formula & symmetry & system & method & remark & result & observed \\
\hline
Sn2Ru2Ho & #139 & - & PET-OMat-S (machine-learned potential) & - & lowest optical-branch frequency at the BZ center (negative for an imaginary mode) -35.04 cm^-1 & - \\
InV3N4 & #221 & - & PBE & not the ground state & lowest optical-branch frequency at the BZ center (negative for an imaginary mode) -142.7 cm^-1 & - \\
Al3GaO6 & Cm & +4.5% biaxial strain in the (010) plane & PBE & - & lowest optical-branch frequency at the BZ center (negative for an imaginary mode) 140.0 cm^-1 & - \\
GaScAlN3 & #156 & - & PET-OMat-S (machine-learned potential) & - & lowest optical-branch frequency at the BZ center (negative for an imaginary mode) 125.4 cm^-1 & - \\
AuLiSe & #194 & - & BLYP & - & lowest optical-branch frequency at the BZ center (negative for an imaginary mode) -127.4 cm^-1 & - \\
AlGaIn2P4 & #160 & - & PBEsol & - & lowest optical-branch frequency at the BZ center (negative for an imaginary mode) 44.70 cm^-1 & - \\
hexagonal cadmium selenide & - & biaxially strained by -1.2% in the (0001) plane & r2SCAN & - & lowest optical-branch frequency at the BZ center (negative for an imaginary mode) 32.43 cm^-1 & - \\
NiLi2H4 & #139 & - & PBEsol & - & lowest optical-branch frequency at the BZ center (negative for an imaginary mode) 250.0 cm^-1 & - \\
LiBaP & P-62m & +2.4% biaxial strain in the (0001) plane, other dimensions held & PBEsol & - & lowest optical-branch frequency at the BZ center (negative for an imaginary mode) 65.01 cm^-1 & - \\
Pt3PdTi4Ge4 & #215 & - & PET-MAD-S 1.6 (machine-learned potential) & - & lowest optical-branch frequency at the BZ center (negative for an imaginary mode) 102.8 cm^-1 & - \\
SnSiC2 & #156 & - & PET-MAD-S 1.6 (machine-learned potential) & - & lowest optical-branch frequency at the BZ center (negative for an imaginary mode) 86.70 cm^-1 & - \\
WS2 & P63/mmc & +2.4% biaxial strain in the (0001) plane & PBE+D3(BJ) & - & lowest optical-branch frequency at the BZ center (negative for an imaginary mode) 27.81 cm^-1 & - \\
Hg3Sb & #25 & at the lattice parameters of Ag3Sb & PET-OMat-S (machine-learned potential) & - & lowest optical-branch frequency at the BZ center (negative for an imaginary mode) 34.99 cm^-1 & - \\
SnSiO4 & #65 & - & PBE & - & lowest optical-branch frequency at the BZ center (negative for an imaginary mode) 142.3 cm^-1 & - \\
Sr3Zr2SnO9 & P4/mmm & - & rigid-ion Morse (force field) & - & lowest optical-branch frequency at the BZ center (negative for an imaginary mode) 70.55 cm^-1 & - \\
Al3PAs2 & #156 & - & MACE-MPA-0 (machine-learned potential) & - & lowest optical-branch frequency at the BZ center (negative for an imaginary mode) 73.97 cm^-1 & - \\
germanium monosulfide & - & 2D sheet, -0.5% in-plane biaxial strain & PBE & - & lowest optical-branch frequency at the BZ center (negative for an imaginary mode) 85.22 cm^-1 & - \\
CuAu3 & #221 & uniaxial strain ∥ [001]: +1% & PBEsol & - & lowest optical-branch frequency at the BZ center (negative for an imaginary mode) 85.36 cm^-1 & - \\
Sn2Sc & #227 & - & PET-MAD-S 1.6 (machine-learned potential) & - & lowest optical-branch frequency at the BZ center (negative for an imaginary mode) -97.41 cm^-1 & - \\
wurtzite AlP & P63mc & - & PBE & - & lowest optical-branch frequency at the BZ center (negative for an imaginary mode) 104.0 cm^-1; mean clamped-ion dielectric constant 8.202 & AlP (cubic, F-43m): electronic permittivity = 7.4 \\
Sc2YN3 & #164 & uniaxial strain ∥ [0001]: +2% & r2SCAN & - & lowest optical-branch frequency at the BZ center (negative for an imaginary mode) 140.8 cm^-1 & - \\
CuPt-ordered GaInSb2 & - & - & WC & - & lowest optical-branch frequency at the BZ center (negative for an imaginary mode) 37.23 cm^-1 & - \\
hcp iridium & #194 & biaxially strained by -3% in the (0001) plane, cell otherwise fixed & SevenNet-0 (machine-learned potential) & - & lowest optical-branch frequency at the BZ center (negative for an imaginary mode) 65.85 cm^-1 & - \\
Ba2ZrTiO6 & Fm-3m & at 20 GPa & PBE & doubtful & lowest optical-branch frequency at the BZ center (negative for an imaginary mode) 95.40 cm^-1 & - \\